CaMg5N2Bi2 (I4/mmm) was studied in r2SCAN, where its atomic volume equals 18 A^3/atom.
Within PBEsol, ordered FeSn0.5Si0.5 (Immm) is found to have an atomic volume of 13 A^3/atom.
Within PET-OMAD-S (machine-learned potential), CuSi (Pm-3m) is found to have an atomic volume of 13 A^3/atom.
ordered HgSn0.5Si0.5As2 (I-4) (+2% biaxial strain parallel to (001)) was studied in PET-MAD-S 1.6 (machine-learned potential), where its atomic volume equals 27 A^3/atom.